Simulation summary

r²SCAN+rVV10 gives RuYbSe$_{3}$ in Pnma, no. 62 (remark: doubtful: it includes the strain energy of another functional's geometry) a formation energy from the elements of -1.02 eV per atom.
MS1 gives Cr3Te4 in R-3 a formation energy from the elements of -0.06 eV per atom.
SevenNet-l3i5 (machine-learned potential) predicts that RbKNb2O6 in Amm2 has a formation energy from the elements of -2.41 eV per atom.
PET-MAD-S 1.6 (machine-learned potential) predicts that Ga5N3Se3 in Pmm2 has a formation energy from the elements of -0.48 eV per atom.
PET-OMat-S (machine-learned potential) gives CaK$_{2}$Br$_{4}$ in I4/mmm, no. 139 a formation energy from the elements of -1.98 eV per atom.
r²SCAN+rVV10 gives AgMn$_{4}$C$_{2}$As in P$\bar{6}$m2, no. 187 a formation energy from the elements of -0.08 eV per atom.
r²SCAN+D3(BJ) gives AuAgB₂S₄ in #82 (remark: doubtful: it includes the strain energy of another functional's geometry) a formation energy from the elements of -0.30 eV per atom.
optB88-vdW predicts that Bi$_{2}$Sc$_{2}$Rb$_{2}$Se in I4/mmm, no. 139 has a formation energy from the elements of -0.99 eV per atom.